Rb2ThCl2I4 (C2/m), neutral I vacancy (V_I), 36-atom cell, from the pure elements; TM (remark: doubtful: it includes the strain energy of another functional's geometry); defect formation enthalpy ΔH_f: 3.6 eV